Computed values

| formula | symmetry | case | experiment | functional | result |
|---|---|---|---|---|---|
| orthorhombic Er$_3$Cu$_4$Si$_4$ | Immm, no. 71 | - | - | r²SCAN | crystallographic density D$_x$ 8.06 g/cm³; decomposition energy (negative if stable) -5 meV atom⁻¹; electronic density of states at the Fermi level N(E$_F$) 0.20 per eV per atom |
| monoclinic Sr$_2$Sc$_2$O$_5$ | C2/m, no. 12 | - | - | r²SCAN | crystallographic density D$_x$ 4.55 g/cm³; decomposition energy (negative if stable) 86 meV atom⁻¹; E$_{coh}$ per atom 6.27 eV per atom |
| tetragonal RbSH | I4/m, no. 87 | - | - | r2SCAN+rVV10 | crystallographic density D$_x$ 2.97 g/cm³; decomposition energy (negative if stable) -159 meV atom⁻¹; E$_{coh}$ per atom 3.01 eV per atom |
| D024 TiPd3 | P63/mmc | - | - | r²SCAN | crystallographic density D$_x$ 10.33 g/cm³; decomposition energy (negative if stable) -83 meV atom⁻¹; E$_{coh}$ per atom 4.90 eV per atom; electronic density of states at the Fermi level N(E$_F$) 0.31 per eV per atom |
| orthorhombic K$_2$NaAlP$_2$ | Ibam, no. 72 | - | K2NaAlP2 (phase not stated): density = 2.1 g/cm³ (orthorhombic, X-ray density) | r2SCAN+rVV10 | crystallographic density D$_x$ 2.13 g/cm³; decomposition energy (negative if stable) -67 meV atom⁻¹; E$_{coh}$ per atom 3.02 eV per atom |
| post-perovskite CaSnO$_3$ | - | - | CaSnO3 (perovskite type, Pnma): density = 5.572 g/cm³ (X-ray cell volume) | r2SCAN+rVV10 | crystallographic density D$_x$ 5.69 g/cm³; decomposition energy (negative if stable) 29 meV atom⁻¹; E$_{coh}$ per atom 5.37 eV per atom |
| TiO2 | Fd-3m | - | TiO2 (phase not stated): cohesive energy = 6.47 eV per atom; TiO2 (tetragonal 4/mmm): density = 4250 kg/m³ (single crystal) | r²SCAN | crystallographic density D$_x$ 1.83 g/cm³; decomposition energy (negative if stable) 137 meV atom⁻¹; E$_{coh}$ per atom 6.64 eV per atom |
| tetragonal YPt$_2$Al$_2$ | I4/mmm, no. 139 | - | - | r²SCAN | crystallographic density D$_x$ 9.60 g/cm³; decomposition energy (negative if stable) 4 meV atom⁻¹; E$_{coh}$ per atom 5.75 eV per atom; electronic density of states at the Fermi level N(E$_F$) 0.50 per eV per atom |
| tetragonal Li$_9$Sc$_{26}$Ru$_{18}$ | P4mm, no. 99 | - | - | MS2 | crystallographic density D$_x$ 5.14 g/cm³; electronic density of states at the Fermi level N(E$_F$) 0.55 per eV per atom |
| monoclinic CrBr$_2$Cl | C2/m, no. 12 | - | - | r2SCAN+rVV10 | crystallographic density D$_x$ 4.04 g/cm³; decomposition energy (negative if stable) 5 meV atom⁻¹; E$_{coh}$ per atom 3.25 eV per atom |
| KNaCl2 | R-3m | - | Na0.5K0.5Cl (alloy, Fm-3m): density = 2.0368 g/cm³ (directly measured bulk density, includes Schottky defects) | r²SCAN | crystallographic density D$_x$ 2.09 g/cm³; decomposition energy (negative if stable) 19 meV atom⁻¹; E$_{coh}$ per atom 3.28 eV per atom |
| orthorhombic Ti$_2$Te | Pnma, no. 62 | spin-paired calculation | - | r²SCAN | crystallographic density D$_x$ 6.47 g/cm³; E$_{coh}$ per atom 4.41 eV per atom; electronic density of states at the Fermi level N(E$_F$) 0.603 per eV per atom |
| rhombohedral Fe$_4$Co$_3$Si$_3$ | R3m, no. 160 | - | - | r²SCAN | crystallographic density D$_x$ 7.52 g/cm³; decomposition energy (negative if stable) 25 meV atom⁻¹; E$_{coh}$ per atom 5.02 eV per atom; electronic density of states at the Fermi level N(E$_F$) 0.24 per eV per atom |
| monoclinic Ca$_6$Pt$_2$N | P2$_1$/c, no. 14 | - | - | r²SCAN | crystallographic density D$_x$ 4.63 g/cm³; decomposition energy (negative if stable) 23 meV atom⁻¹; E$_{coh}$ per atom 4.00 eV per atom; electronic density of states at the Fermi level N(E$_F$) 0.45 per eV per atom |
| TaSn2 | Fddd | - | - | PBEsol | crystallographic density D$_x$ 10.60 g/cm³; decomposition energy (negative if stable) -41 meV atom⁻¹; electronic density of states at the Fermi level N(E$_F$) 0.54 per eV per atom |
| orthorhombic La$_2$IrCu$_3$ | Pmmn, no. 59 | - | - | r²SCAN | crystallographic density D$_x$ 8.73 g/cm³; decomposition energy (negative if stable) 23 meV atom⁻¹; E$_{coh}$ per atom 4.81 eV per atom; electronic density of states at the Fermi level N(E$_F$) 0.63 per eV per atom |
| monoclinic Fe$_2$Pd$_5$ | C2/c, no. 15 | - | - | r²SCAN | crystallographic density D$_x$ 10.61 g/cm³; decomposition energy (negative if stable) 32 meV atom⁻¹; E$_{coh}$ per atom 4.39 eV per atom; electronic density of states at the Fermi level N(E$_F$) 0.62 per eV per atom |
| ScNbRu2 | Fm-3m | - | - | r²SCAN | crystallographic density D$_x$ 8.87 g/cm³; decomposition energy (negative if stable) -45 meV atom⁻¹; E$_{coh}$ per atom 6.36 eV per atom; electronic density of states at the Fermi level N(E$_F$) 0.13 per eV per atom |
| monoclinic SrV$_2$O$_6$ | C2/m, no. 12 | - | - | r²SCAN | crystallographic density D$_x$ 3.43 g/cm³; decomposition energy (negative if stable) 18 meV atom⁻¹; E$_{coh}$ per atom 5.93 eV per atom |
| TlGe3SbTe5 | R3m | - | - | r2SCAN+rVV10 | crystallographic density D$_x$ 6.67 g/cm³; decomposition energy (negative if stable) 26 meV atom⁻¹; E$_{coh}$ per atom 3.08 eV per atom |
| hexagonal Mn$_4$FeGe$_3$ | P6$_3$22, no. 182 | - | - | r²SCAN | crystallographic density D$_x$ 7.39 g/cm³; decomposition energy (negative if stable) -3 meV atom⁻¹; E$_{coh}$ per atom 3.83 eV per atom; electronic density of states at the Fermi level N(E$_F$) 0.35 per eV per atom |
| orthorhombic Nb$_{15}$PbB$_{16}$ | Cmm2, no. 35 | - | - | r²SCAN | crystallographic density D$_x$ 7.93 g/cm³; decomposition energy (negative if stable) 165 meV atom⁻¹; E$_{coh}$ per atom 6.86 eV per atom; electronic density of states at the Fermi level N(E$_F$) 0.20 per eV per atom |
| CaLaCrVO6 | Pc | - | - | r²SCAN | crystallographic density D$_x$ 5.57 g/cm³; decomposition energy (negative if stable) 16 meV atom⁻¹; E$_{coh}$ per atom 6.21 eV per atom |
| monoclinic Zn$_2$InPN$_4$ | Pc, no. 7 | - | - | r2SCAN+rVV10 | crystallographic density D$_x$ 6.01 g/cm³; decomposition energy (negative if stable) 12 meV atom⁻¹; E$_{coh}$ per atom 4.08 eV per atom |
| monoclinic Tb$_{18}$RuOs$_{35}$Si$_{36}$ | C2, no. 5 | - | - | r²SCAN | crystallographic density D$_x$ 11.75 g/cm³; decomposition energy (negative if stable) 0 meV atom⁻¹; electronic density of states at the Fermi level N(E$_F$) 0.49 per eV per atom |
| MgSc6S8 | P-1 | - | - | r²SCAN | crystallographic density D$_x$ 3.25 g/cm³; decomposition energy (negative if stable) 27 meV atom⁻¹; E$_{coh}$ per atom 5.39 eV per atom; electronic density of states at the Fermi level N(E$_F$) 0.39 per eV per atom |
| cubic ordered Sn$_{0.125}$Si$_{0.875}$ | P$\bar{4}$3m, no. 215 | - | - | r2SCAN+rVV10 | crystallographic density D$_x$ 3.03 g/cm³; decomposition energy (negative if stable) 78 meV atom⁻¹; E$_{coh}$ per atom 4.57 eV per atom |
| TbCu4Au | F-43m | - | - | r²SCAN | crystallographic density D$_x$ 11.50 g/cm³; decomposition energy (negative if stable) -22 meV atom⁻¹; electronic density of states at the Fermi level N(E$_F$) 0.51 per eV per atom |
| monoclinic Ti$_5$TaC$_3$ | C2/m, no. 12 | - | - | r²SCAN | crystallographic density D$_x$ 6.34 g/cm³; E$_{coh}$ per atom 6.74 eV per atom; electronic density of states at the Fermi level N(E$_F$) 0.53 per eV per atom |
| SmNbRu2 | P4/mmm | - | - | r²SCAN | crystallographic density D$_x$ 10.20 g/cm³; decomposition energy (negative if stable) 7 meV atom⁻¹; electronic density of states at the Fermi level N(E$_F$) 0.56 per eV per atom |
| orthorhombic Zr$_2$Se | Pnma, no. 62 | - | - | r²SCAN | crystallographic density D$_x$ 7.16 g/cm³; decomposition energy (negative if stable) 21 meV atom⁻¹; E$_{coh}$ per atom 5.67 eV per atom; electronic density of states at the Fermi level N(E$_F$) 0.63 per eV per atom |
| triclinic Au$_8$Sn$_3$ | P$\bar{1}$, no. 2 | - | - | r²SCAN | crystallographic density D$_x$ 14.07 g/cm³; E$_{coh}$ per atom 3.38 eV per atom; electronic density of states at the Fermi level N(E$_F$) 0.28 per eV per atom |